| Crystal | Space group | Functional | Debye temperature Θ$_{D}$ from the average sound velocity [K] |
|---|---|---|---|
| Mo$_{2}$CoNi$_{2}$Si$_{4}$ | Imm2, No. 44 | PET-OMat-S (machine-learned potential) | 389.8 |
| Ru$_{2}$Ge | Pnma, No. 62 | PET-OMat-S (machine-learned potential) | 389.1 |
| Sc$_{2}$Zn | I4/mmm, No. 139 | PBEsol | 379.7 |
| SrScAgSe$_{3}$ | Cmcm, No. 63 | PET-OMat-S+D3(BJ) (machine-learned potential) | 249.0 |
| CoCu2Al4 | Cm | PBEsol | 392.8 |
| Ga$_{2}$SiTe | I$\bar{4}$2d, No. 122 | PBEsol | 288.5 |
| SrCaGe | P4/nmm | r2SCAN | 256.1 |
| PtZn$_{4}$Ag$_{4}$ | Cm, No. 8 | PET-OMat-S (machine-learned potential) | 194.7 |
| Cd$_{6}$S$_{2}$Se$_{3}$Te | P31m, No. 157 | PBEsol | 185.6 |
| SrAg$_{2}$GaSn | Imm2, No. 44 | PBEsol | 212.7 |
| C$_{2}$Sn$_{5}$Pb | Pmm2, No. 25 | PET-OMat-S (machine-learned potential) | 165.6 |
| Co$_{4}$Pt$_{5}$Cu | Cm, No. 8 | PET-OMat-S (machine-learned potential) | 287.3 |
| Sr$_{2}$MgP$_{2}$ | Cmc2$_{1}$, No. 36 | r2SCAN | 341.2 |
| Ag$_{2}$CdSiS$_{4}$ | I$\bar{4}$2m, No. 121 | PBEsol | 239.2 |
| Ca$_{3}$Zn$_{2}$Ge$_{4}$ | C2/m, No. 12 | PBEsol | 342.4 |
| cadmium metaniobate (CdNb$_{2}$O$_{6}$) | Amm2, No. 38 | PET-OMAD-S+D3(BJ) (machine-learned potential) | 197.6 |
| Ga$_{6}$Al$_{2}$As$_{7}$Sb | Cm, No. 8 | PET-OMAD-S (machine-learned potential) | 308.5 |
| Rb$_{2}$K$_{2}$BeAs$_{2}$ | R$\bar{3}$m, No. 166 | PBEsol | 155.5 |
| BaMgAuAg | R3m | PBEsol | 184.1 |
| VHf$_{2}$NbC$_{4}$ | C2/m, No. 12 | PBEsol | 653.8 |
| AgCuAl2Se4 | Amm2 | PBEsol | 243.1 |
| TiMn$_{4}$Te$_{4}$ | I4/m, No. 87 | MACE-MPA-0 (machine-learned potential) | 221.2 |
| TiTaNi$_{2}$Si$_{4}$ | Pmm2, No. 25 | r2SCAN | 465.2 |
| Hf6CN | P312 | SevenNet-l3i5 (machine-learned potential) | 233.4 |
| Ag$_{2}$CdSiSeTe$_{3}$ | Cm, No. 8 | PBEsol | 174.0 |
| RuNi$_{4}$Al$_{5}$ | C2/m, No. 12 | PBEsol | 492.6 |
| Ca$_{2}$Zr$_{3}$O$_{8}$ | C2/m, No. 12 | PBEsol | 467.5 |
| V$_{2}$MnSn$_{2}$Si$_{4}$ | C2, No. 5 | PET-OMat-S (machine-learned potential) | 430.6 |
| In$_{4}$HgTe$_{3}$ | P2/c, No. 13 | PBEsol | 136.9 |
| Y$_{2}$CuGa | P4/mmm, No. 123 | PBEsol | 300.0 |
| SrNiAl2 | R3m | PBEsol | 354.5 |
| Hf$_{3}$P | Cmcm, No. 63 | PBEsol | 280.9 |